{"compound": "TiTaCoAl3", "space_group": "Amm2", "system": "(010) facet, d_slab = 7.3 Å", "method": "LDA", "work function φ [eV]": 4.34}
{"compound": "ZrSnS4", "space_group": "P2/m", "system": "atomically thin sheet, layer count 3", "method": "LDA", "work function φ [eV]": 6.70}
{"compound": "B2 ruthenium monoaluminide", "space_group": "Pm-3m", "system": "(110) facet, d_slab = 6.3 Å", "method": "PBE", "work function φ [eV]": 4.88}
{"compound": "NbC", "space_group": "F-43m", "system": "(110) surface, 10.2 Å film", "method": "SCAN", "work function φ [eV]": 3.94, "experimental value": "NbC (Fm-3m): work function = 3.8 eV"}
{"compound": "NbAl", "space_group": "Cmmm", "system": "(010) surface, 6.4 Å film", "method": "r2SCAN+rVV10", "work function φ [eV]": 4.19}
{"compound": "ordered WSe0.25Te1.75", "space_group": "Pm", "system": "atomically thin sheet, 1-layer slab", "method": "LDA", "work function φ [eV]": 4.57}
{"compound": "TiW2", "space_group": "Fmmm", "system": "(001) facet, d_slab = 13.3 Å", "method": "LDA", "work function φ [eV]": 5.27}
{"compound": "rutile vanadium(IV) oxide", "system": "(100) facet, d_slab = 4.5 Å", "method": "PBEsol", "work function φ [eV]": 5.39, "experimental value": "VO2 (P21/c): work function = 4.81 eV"}
{"compound": "IrCoNiSi6", "space_group": "I4mm", "system": "(100) facet, d_slab = 5.7 Å", "method": "PBE", "work function φ [eV]": 4.75}
{"compound": "BaSi", "space_group": "Cmcm", "system": "(001) surface, 8.3 Å film", "method": "PBE", "work function φ [eV]": 2.54}
{"compound": "CoSn2", "space_group": "I4/mcm", "system": "(101) surface, 4.1 Å film", "method": "r2SCAN", "work function φ [eV]": 4.49}
{"compound": "carbon (C)", "system": "substitutional N dopant (N_C) in a sheet, 12.5% N doping", "method": "HSEsol", "remark": "doubtful", "work function φ [eV]": 2.92}
{"compound": "TiTaSi4", "space_group": "P2/c", "system": "(010) surface, 8.6 Å film", "method": "PBE", "work function φ [eV]": 4.14}
{"compound": "NbRu2Al", "space_group": "Fm-3m", "system": "(110) surface, 6.6 Å film", "method": "r2SCAN", "work function φ [eV]": 4.55}
{"compound": "SrSnP", "space_group": "P4/nmm", "system": "(100) facet, d_slab = 8.6 Å", "method": "PBEsol", "work function φ [eV]": 3.37}
{"compound": "L12 TiZn3", "space_group": "Pm-3m", "system": "(111) facet, d_slab = 11.1 Å", "method": "PBEsol", "work function φ [eV]": 3.93}
{"compound": "CoNiSi2", "system": "(110)-oriented slab, approximately 9 Å in thickness, {110}-oriented in the parent tetragonal frame, gold in place of the outermost cobalt", "method": "r2SCAN", "work function φ [eV]": 4.83}
{"compound": "CoNiSi4", "space_group": "C2/m", "system": "(001) surface, 6.4 Å film", "method": "LDA", "work function φ [eV]": 5.18}
{"compound": "niobium monophosphide (NbP)", "space_group": "I41md", "system": "(110) facet, d_slab = 5.9 Å", "method": "LDA", "work function φ [eV]": 4.18}
{"compound": "Nb2C", "system": "(10-10) film, about 8 Å thick, with Ta for the outermost Nb", "method": "LDA", "work function φ [eV]": 3.50}
{"compound": "VNbS4", "space_group": "Cmmm", "system": "(100) surface, 12.3 Å film", "method": "PBEsol", "work function φ [eV]": 5.09}
{"compound": "K2NiF4-type Sr2CrO4", "system": "(001) facet, d_slab = 19.1 Å", "method": "PBEsol", "work function φ [eV]": 2.63}
{"compound": "ordered W0.6Mo0.4", "space_group": "Fmmm", "system": "(010) facet, d_slab = 9.0 Å", "method": "r2SCAN", "work function φ [eV]": 4.82}
{"compound": "copper germanium selenide (Cu2GeSe3)", "space_group": "Cc", "system": "(010) facet, d_slab = 5.9 Å", "method": "PBEsol", "work function φ [eV]": 5.34}
{"compound": "Sr2HfRuO6", "space_group": "I4/m", "system": "(100) facet, d_slab = 11.4 Å", "method": "PBE", "work function φ [eV]": 4.22}
{"compound": "Cu2SeBr", "space_group": "R3m", "system": "(11-20) facet, d_slab = 3.9 Å", "method": "rSCAN", "work function φ [eV]": 5.62}
{"compound": "Ba2SrPt3Sb3", "space_group": "R32", "system": "(10-10) facet, d_slab = 6.8 Å", "method": "r2SCAN", "work function φ [eV]": 3.14}
{"compound": "B2 NiMn", "space_group": "Pm-3m", "system": "(110) surface, 6.1 Å film", "method": "PBE", "work function φ [eV]": 4.39}
{"compound": "BiSbSeTe2", "system": "neutral antisite Bi on the Se sublattice (Bi_Se) in a sheet, cell size N_atoms = 20", "method": "PBE", "work function φ [eV]": 4.96}
{"compound": "Ni2AuSn", "system": "(110)-oriented slab, thickness ≈ 9 Å", "method": "PBE", "work function φ [eV]": 4.74}
{"compound": "ScZrGa2", "space_group": "Pmmm", "system": "(110) facet, d_slab = 7.2 Å", "method": "PBEsol", "work function φ [eV]": 4.07}
{"compound": "cobalt metal (Co)", "space_group": "Fm-3m", "system": "(001) facet, d_slab = 12.1 Å", "method": "rev-vdW-DF2", "work function φ [eV]": 4.96, "experimental value": "Co (fcc, Fm-3m): work function = 5 eV"}